Ni3PtSi4 (No. 6); optB86b-vdW; density of states within about 0.4 eV of the Fermi level: 0.288 states/eV per atom
SrAg8Ga4 (No. 12); HSE06; density of states within about 0.4 eV of the Fermi level: 0.260 states/eV per atom
Nb2Pt2S6TeSe (No. 8); LDA; density of states within about 0.4 eV of the Fermi level: 0.405 states/eV per atom
Ca4Zn3Sn (R-3m), Ga substituting for Zn (8-fold site), 1 in 12; r2SCAN+SOC; density of states within about 0.4 eV of the Fermi level: 0.522 states/eV per atom